SiO2(101) (α-cristobalite, 4.9 single silanols/nm²), band of the bend of OH bonded to Si (mixed with the Si-O stretch of OH bonded to Si; motion of the slab's own bonds; 4 modes per cell) at the reacting site before the step La-O-H* + HfCl4 → La-O-HfCl3* + HCl (earlier: LaCp3 binds at O-H and loses Cp as CpH, then H2O replaces the grafted group's Cp with OH, releasing CpH (twice)), cell area 1.6 nm² by rev-vdW-DF2 (remark: such values missed their lab check in r2SCAN+rVV10; other bonds also changed, which the equation doesn't show) -> harmonic vibrational frequency (intensity-weighted average) 942 cm⁻¹